Simulation summary

| Compound | Symmetry | Case | Functional | Remark | Result |
|---|---|---|---|---|---|
| alpha-aluminum(III) oxide | R-3c | La_Al-C_O, charge 0, atom: Al with 4 O at 1.76 to 2.19 Å and 1 C at 1.91 Å, 1.9 Å from the defect | PBEsol ΔSCF on r2SCAN geometries | such values missed their lab check, which had only other elements | Al 2p binding energy shift with respect to the pristine bulk -0.78 eV |
| Si0.5Ge0.5(100), with OH on each dimer's Si and H on its Ge, on alternate sides of the row | - | band of the Si-O stretch of O bonded to Hf and Si (mixed with the Hf-O stretch of O bonded to Hf and Si; one mode per cell) at the reacting site after the step O-H* + HfCl4 → O-HfCl3* + HCl, 1.2 nm² cell | DFT (PBEsol) | not checked against measurements; one random arrangement of the alloy; the product may have lower forms; rough, from few k-points | infrared band strength per cell, summed over the two in-plane axes 360 km/mol |
| ferroelectric orthorhombic hafnium(IV) oxide | - | Sr_Hf-C_O, charge -2, at a 4-fold site of O, C1 symmetry, atom: the defect's C, with 1 O, 3 Hf and 1 Sr as neighbours | DFT (r2SCAN) | - | largest principal self-force constant with all other atoms frozen 32.7 eV/Å²; self-force constant along the middle principal axis with the rest of the lattice frozen 14.4 eV/Å²; on-site force constant along the softest direction (all other atoms fixed) 11.7 eV/Å² |
| gas-phase abstraction Sb(N(CH3)2)3 + H → Sb(CH3NCH2)(N(CH3)2)2 + H2 | - | - | PBE0-D3(BJ)//ωB97X-D3(BJ) | - | molar reaction enthalpy ΔrH at T = 298 K -52.9 kJ/mol |
| Ti–ligand bond scission on Si/Ti-terminated Ti5Si3(0001) (Ti(cyclo[CCHCHCHCHCH])* → Ti* + cyclo[CCHCHCHCHCH]*) | - | - | harmonic transition-state theory on optB88-vdW//rev-vdW-DF2 | the same calculation in rev-vdW-DF2 missed its lab check on barriers; the program warned about an electronic state; no saddle, and the path may rise further | log10(kf/s⁻¹) at 200 °C 3.6; log10(kf/s⁻¹) at 300 °C 5.4; log10(kf/s⁻¹) at 400 °C 6.6; lg(k_rev/s⁻¹) at 300 °C, site-normalised, unit coverages 8.5 |
| W diffusion along the coincidence interface of Ru(0001) with Ta-terminated WC-type TaN(0001) | - | surface cell ratio 16:13, misorientation 13.9°, ε1 = 2.2% and ε2 = 2.2% in TaN | DFT (r2SCAN) | this method missed its lab check; an idealized interface; metastable, as the host can rebuild around the defect | activation energy for diffusion along [2-1-10] (including any defect formation energy) 4.20 eV; activation energy for diffusion along [01-10] (including any defect formation energy) 4.20 eV; activation energy in the easiest direction minus the bulk value -1.07 eV; activation energy in the easiest direction minus the bulk value, plus the segregation energy -1.20 eV |
| interstitial Ga near the interface of amorphous SiO2 on amorphous InGaZnO4 (model 2) | - | 0.5 Å into the amorphous InGaZnO4 from interface 2, bonded to 5 O at charge +3, bonded to 1 In + 3 O at charge +1 | hybrid DFT (HSE06) | one site in one model; includes a wider rearrangement of the stack; the defect moves or rebonds away from this site; not converged with the cell's size; its depth differs with its charge; this method missed its lab check | effective correlation energy U_eff at charge state +2 -1.96 eV |
| α-cristobalite SiO2(101) surface with 4.9 single silanol groups per nm² | - | band of the umbrella of CH3 bonded to N (4 modes per cell) at the reacting site after the step O-Mo(NMe2)3* → O-MoH(NMe2)2* + MeN=CH2 (earlier: Mo(NMe2)4 binds at O-H and loses NMe2 as HNMe2), simulation cell of 1.6 nm² | DFT (PBEsol) | not checked against measurements; the product may have lower forms | infrared intensity I⊥ (per cell, field perpendicular to the surface plane) 2.3 km/mol |
| a-InGaZnO (In:Ga:Zn = 2:1:2) | - | O atom (bonded to 1 In and 2 Zn at 1.87 to 2.01 Å), quenched sample no. 7, free of defects | HSE06 on r2SCAN geometries | such values missed their lab check; a learned potential made the glass | ¹⁷O quadrupolar coupling constant C_Q 5.22 MHz |
| polar orthorhombic (Pca21) Hf0.5Zr0.5O2 with Sr on 3.12% of the cation sites and Ta on 6.25% of the cation sites | - | stress-free, one quasi-random Zr15Hf14Ta2SrO64 cell, uniform polarization reversal with oxygen crossing the cation planes, through Pbcm | DFT (PBEsol) | the same calculation in r2SCAN+rVV10 missed its lab check; real films switch at far lower fields | Ec (intrinsic, max. path slope, forward) 16.8 MV/cm; intrinsic coercive field from the maximum slope of the switching path, backward 17.6 MV/cm |
| surface step Co(CO)4(ads) → Co(CO)3(ads) + CO(ads) on Al/Co-terminated CoAl(110) with a preadsorbed CO coverage of 4.4 nm⁻² | - | A = 0.91 nm² | rev-vdW-DF2 | this method missed its lab check on clean surfaces' barriers; an adsorbed state may be short-lived; it may split as it lands; no saddle, as the path falls straight to the products | activation energy along the proposed path, from the adsorbed reactant 0.19 eV |
| TaSi2 | P6222 | free-standing 1.13 nm thick (10-11) film, 29 atomic layers, both faces Si-terminated and cut 0.67 Å above the next Si layer | DFT (r2SCAN) | this method missed its lab check on elements' work functions | WF 5.17 eV |
| Mo(CO)6 adsorbed on fluorinated anatase TiO2(101), with 5.2 terminal F and 5.2 bridging F per nm² | - | coverage 0.86 per nm², intact | HSE06-D3//r2SCAN+rVV10 | not checked against measurements; the gap nearly closes, so it's sensitive to the cell and method | adsorbate binding energy Eb (more negative = stronger binding) -0.60 eV |
| hydroxylated w-ZnO(0001) with a bridging OH coverage of 5.6 nm⁻² | - | surface O atom (bonded to H and Zn; accepting an H bond from O; 0.6 Å above the adsorbate-free surface's top heavy atom) beside the adsorbed product of the step O-SnMe3* + H2O → O-SnMe2(OH)* + CH4 (earlier: SnMe4 binds at O-H and loses Me as CH4), adsorbate coverage of 0.92 per nm² | r2SCAN ΔSCF on r2SCAN+rVV10 geometries | its lab check passed, but had no case like this; the slab has an unscreened polarization field; the slab's own field lowers the top's lines by roughly 0.2 eV against the substrate's; the product may have lower forms | O 1s BE (vs. E_vac of the adsorbate-free surface, one-point calibration to experiment) 534.13 eV; O 1s relative binding energy (substrate line set to zero) 0.85 eV; initial-state term of ΔEB(O 1s) relative to the substrate line -0.30 eV |
| a-InGaZnO (In:Ga:Zn = 1:3:2) | - | O atom (neighbours Ga at 1.82 Å (which has 3 O), Ga at 1.91 Å (4 O), Zn at 1.96 Å (4 O); 2.69 Å from the defect) at an O vacancy with one H 2.2 Å away (charge -1; as H on metal; the missing O was bonded to 3 Ga; the metals nearest to the vacant site are Ga at 1.6 Å, Ga at 1.6 Å, Ga at 2.5 Å, Ga at 3.2 Å and Ga at 3.3 Å) | r2SCAN ΔSCF | not checked against measurements; a learned potential made the glass; metals trap two of the electrons, and in HSE06 such forms are almost never as stable as charge +1; without the cell's charged background, about 0.2 eV higher per unit of positive charge | ΔEB(O 1s) with respect to the pristine-film O average -0.56 eV |
| clean Rh(111) | - | band of the symmetric Rh-C stretch of CH2 bonded to C and two Rh (mixed with the skeletal bend at CH2 bonded to C and two Rh; skeletal bend at Rh bonded to C and 9 Rh; one mode per cell) at the reacting site before the step Et* + H* → C2H6 (earlier: C2H6 dissociates at a bond to H), simulation cell of 1.0 nm² | DFT (PBEsol) | such values missed their lab check in r2SCAN+rVV10 | ω_harm 428 cm⁻¹ |
| clean AlN(10-10) surface | - | C atom (bonded to 3 H and C; C-C 1.52 Å) of intact adsorbed SiH3(NiPr2), adsorbate coverage of 1.08 per nm² | PBEsol ΔSCF on r2SCAN+rVV10 geometries | not checked against measurements; at best metastable, as a reacted form is lower | ΔEB(C 1s) relative to C coordinated by 3 H and one C in SiH3(NiPr2) gas -0.28 eV |
| amorphous oxide of In and Zn in the atomic ratio 2:1 | - | In atom (bonded to 6 O; 3.90 Å from the defect) at an O vacancy holding one H (charge -1; as H on metal; the missing O was bonded to 2 In and 2 Zn; nearest metals Zn at 2.1 Å, Zn at 2.2 Å, In at 2.5 Å, In at 2.5 Å and In at 3.2 Å) | DFT (r2SCAN) | such values missed their lab check, which had only other elements; a learned potential made the glass; the structure isn't a minimum in HSE06; it may ionize in a larger cell; metals trap two of the electrons, and in HSE06 such forms are almost never as stable as charge +1; includes a lasting rearrangement of the glass | ¹¹⁵In quadrupolar coupling constant C_Q 185 MHz; electric field gradient asymmetry parameter 0.47 |
| a-InGaZnO (In:Ga:Zn = 1:1:4) | - | Zn atom (bonded to 4 O; 2.86 Å from the defect) at an O vacancy with one H 4.2 Å away (charge -1; as H on metal; the missing O was bonded to 4 Zn; the metals nearest to the vacant site are Zn at 1.5 Å, Zn at 1.7 Å, In at 2.1 Å, Zn at 2.7 Å and Zn at 3.3 Å) | DFT (r2SCAN) | such values missed their lab check; a learned potential made the glass; it may ionize in a larger cell; metals trap two of the electrons, and in HSE06 such forms are almost never as stable as charge +1; the sign means little, as η is near 1 | ⁶⁷Zn quadrupolar coupling constant C_Q 23.8 MHz; electric field gradient asymmetry parameter 0.93 |
| gallium(III) antimonide | F-43m | under uniaxial tension along [210], all other stress components relaxed | DFT (r2SCAN) | this method missed its lab check | theoretical tensile strength, taken at the first true-stress peak 10.0 GPa; ideal strength to Young's modulus ratio 0.129 |
| elementary step SiH(CH3)3* → Si(CH3)3* + H* on O-covered Ru(0001) with 9.8 preadsorbed O atoms per nm² | - | A = 1.02 nm² | harmonic transition-state theory on r2SCAN+rVV10//rev-vdW-DF2 | the same calculation in rev-vdW-DF2 missed its lab check on clean surfaces' barriers; any barrier to entering the layer is left out; may be too fast, as any rise to the separated fragments isn't counted | log10 of the probability of reaction per impinging gas molecule at 300 °C, provided the layer does not block it 0.0 |
| (Na, Nb) co-substituted perovskite CaTiO3 (1 Na on Ca sites and 1 Nb on Ti sites per 8 formula units) | - | single quasirandom configuration, fully relaxed at zero pressure | r2SCAN+rVV10 | not checked against measurements; the perovskite cell's tilts and polarity may come from its cation order | excess energy over a mechanical mixture of 0.875 perovskite CaTiO3 and 0.125 perovskite NaNbO3 24.1 meV per formula unit |
| Ga_W in a-W36Si14N50 | - | average over sites | PBEsol on r2SCAN geometries | not checked against measurements; a learned potential made the glass; only 1 site gave a value; sites were chosen for an easy hop of the host's atom | vacancy binding energy, Eb, with a neighbouring W vacancy (positive if attractive) 0.89 eV |
| O vacancy–H complex in the interface region of Al2O3 on the As-terminated (001) surface of In0.5Ga0.5As | - | depth 1.0 Å into a-Al2O3 above interface 1, the upper In0.5Ga0.5As(001) face with As termination | hybrid DFT (HSE06) | one site in one model | spin-only total magnetic moment of the supercell, charge state 0 1 μB; nearest-neighbour distance of the H atom (H–Al), q = 0 1.604 Å; IAO charge on the hydrogen atom (q = 0) -0.23 e; Hirshfeld spin moment of the Al atom carrying the most spin, charge state 0 0.33 μB |